Computed values

AlBrI2* → AlBrI* + I* on the Al-terminated Al3Ta(110) surface was studied in harmonic transition-state theory on RPBE//rev-vdW-DF2, where its log10 k_fwd (s⁻¹) at 200 °C equals 9.6, its log10 k_fwd (s⁻¹) at 300 °C equals 10.1, its log10 k_fwd (s⁻¹) at 400 °C equals 10.4, its log10 of the backward rate constant in site⁻¹ s⁻¹ at 300 °C and unit coverages equals 11.1 and its log10 γ at 300 °C, γ = reaction probability per gas-surface collision equals 0.0.
Within transition-state theory on ωB97M-V//r2SCAN+rVV10 with a CCSD(T) cluster correction, the reaction O-SiH3* + N2O → O-SiH2(OH)* + N2 (oxidant's insertion; following O-H* + SiH3(NiPr2) → O-SiH3* + HNiPr2; the grafted Si is bonded to one O of the surface) on α-cristobalite SiO2(101) with 4.9 Q3 silanols (single Si-OH) per nm² (1.63 nm² cell) (remark: not checked against measurements) is found to have a log10(k/s⁻¹) from the adsorbed state at 300 °C of -5.7 and a log10(k/s⁻¹) from the adsorbed state at 400 °C of -3.0.
Within B2GP-PLYP-D3(BJ)//ωB97X-D3(BJ), the gas-phase ion-pair dissociation e⁻ + SiHFI2 → SiHI2⁺ + F⁻ + e⁻ (remark: not checked against measurements) is found to have a reaction threshold energy from thermochemistry at 0 K of 10.20 eV.
single Bi atom on freestanding pristine graphene was studied in RPBE on r2SCAN+rVV10 geometries (remark: the same calculation in r2SCAN+rVV10 missed its lab check), where its binding energy at the most stable site, relative to the free atom (positive = bound) equals -0.11 eV and its ETS − E_free atom for penetration through the sheet equals 13.39 eV.
the reaction Ru(acac)2* → Ru(acac)* + acac* on Ru(10-11) (acac: acetylacetonate) was studied in harmonic transition-state theory on RPBE//rev-vdW-DF2 (remark: close to its periodic image, so may depend on the cell's size; no saddle, and the path may rise further), where its log10 of the backward rate constant in site⁻¹ s⁻¹ at 300 °C and unit coverages equals 0.5.
Within RPBE//rev-vdW-DF2, CHNH on N-terminated ε-TaN(10-11) (remark: the same calculation in rev-vdW-DF2 missed its lab check) is found to have a formation energy (gas-phase references: CH4, NH3, H2) of 0.29 eV.
Within harmonic transition-state theory on optB88-vdW//rev-vdW-DF2, the elementary step IrH(CO)3* + H* → Ir(CO)3* + H2* on Al/Ir-terminated IrAl(110) (remark: the same calculation in rev-vdW-DF2 missed its lab check on barriers; only an estimate, as no saddle converged) is found to have a log10 of the forward reaction rate per site in s⁻¹ at unit coverages and 200 °C of -0.1, a log10 of the forward reaction rate per site in s⁻¹ at unit coverages and 300 °C of 2.1, a log10 of the forward reaction rate per site in s⁻¹ at unit coverages and 400 °C of 3.7 and a log10 of the backward rate constant in site⁻¹ s⁻¹ at 300 °C and unit coverages of 4.6.
B-substituted 4H-SiC (P63mc, dopant concentration 7.6×10²⁰ cm⁻³, 1.56% of Si positions) (periodic array of neutral dopants, site beside 4 C (hexagonal), at the undoped r2SCAN lattice, site symmetry 3m, no spin-orbit coupling) was studied in HSE06 on r2SCAN geometries (remark: this method missed its lab check; another form is close in energy, and other methods may prefer it), where its optical mass m_opt of the pristine host in the rigid-band approximation (RBA) at equivalent hole doping equals 1.06 m0 and its ħω_p (unscreened, undoped host in the RBA, equal hole density) equals 0.993 eV.
HCl_ads on iridium (111) was studied in RPBE//rev-vdW-DF2 (remark: the same calculation in rev-vdW-DF2 missed its lab check), where its adsorption energy (negative values indicate binding) equals 0.22 eV.
Within r2SCAN+rVV10 on rev-vdW-DF2 geometries, an ordered monolayer of the carboxylic acid C5H10O2 (R-COOH → RCOO* + H*, R = butyl, H* on a surface anion) on bare (-111)-oriented monoclinic HfO2 surface (2.29 molecules per nm², 1 per cell) (remark: this kind of calculation missed its lab check; such changes were mostly too negative) is found to have a work function change upon coating (vacuum level shift, no band bending) of -1.53 eV.
One HF molecule in hydrogenated amorphous silicon, with 10% H (modelled as H12Si108) was studied in rev-vdW-DF2 on r2SCAN+rVV10 geometries (remark: not checked against measurements; a learned potential made the glass; for the intact gas, which may also react with the glass), where its median lowest-site insertion energy E_ins (5 cells, free-gas reference, negative = bound) equals -0.32 eV.
Within scalar-relativistic r2SCAN, a two-atom system of uncharged V and Ni in free space (lowest electronic state found) is found to have an E(HOMO) at a distance of 0.5 Å of -4.05 eV, an E(HOMO) at a distance of 0.6 Å of -2.28 eV, an E(HOMO) at a distance of 0.7 Å of -4.10 eV, an E(HOMO) at a distance of 0.8 Å of -4.17 eV, an E(HOMO) at a distance of 0.9 Å of -3.22 eV and an E(HOMO) at a distance of 1 Å of -3.37 eV.
NO⁻ formation from gaseous N2O by electron-induced ion-pair dissociation with loss of N⁺ (parent molecule: nitrous oxide) was studied in CCSD(T)//ωB97X-D3(BJ) (remark: not checked against measurements), where its reaction threshold energy from thermochemistry at 0 K equals 19.28 eV.
H_i near the SiO2/Si0.75Ge0.25(110) interface, Si0.75Ge0.25 coherently strained to Si (5.2 Å into the amorphous SiO2 from interface 2, bonded to 1 O at charge +1, bonded to 1 Si at charge -1) was studied in HSE06 (remark: one site in one model; one charge is only metastable; its depth differs with its charge; this method missed its lab check), where its +1/0 trap level above the Si0.75Ge0.25 valence band edge equals 1.69 eV, its trap level (+1/0) below EC of Si0.75Ge0.25 equals -0.80 eV, its Fermi level above the amorphous SiO2 VBM at which charge states +1 and 0 have equal formation energy equals 5.55 eV, its E_CBM(a-SiO2) − ε(+1/0) equals 1.92 eV, its +1/-1 trap level above the Si0.75Ge0.25 valence band edge equals 1.02 eV and its trap level (+1/-1) below EC of Si0.75Ge0.25 equals -0.13 eV.
a two-atom system of uncharged Ne and Xe in free space (lowest electronic state found) was studied in scalar-relativistic r2SCAN, where its E(HOMO) at a distance of 3 Å equals -8.47 eV and its E(HOMO) at a distance of 3.25 Å equals -8.53 eV.
Within r2SCAN + T-matrix and Boltzmann transport, the Mo_C defect in 4H-silicon carbide (4H polytype, hexagonal (h) C site, neutral, Mo relaxed off the site, like an interstitial beside a vacancy, 1e20 defects/cm³, 300 K, relaxation-time approximation) (remark: this method missed its lab check) is found to have a phonon frequency f_50 at 50% of the accumulated κph of 2.1 THz and a phonon MFP at 50% thermal conductivity accumulation of 2000 nm.